Simulation summary

bilayer with ZrS2 below and SnSSe above, AbC BaC stacking, SnSSe layered Se-Sn-S from the bottom, stacking order: bottom → top, anions: uppercase, in-plane lattices: strained to match / optB86b-vdW (remark: not checked against measurements) / electrostatic potential step (vacuum above minus below): -305.2 mV / interlayer shear mode of rigid layers: 12.9 cm-1 / interlayer breathing mode of rigid layers: 33.9 cm-1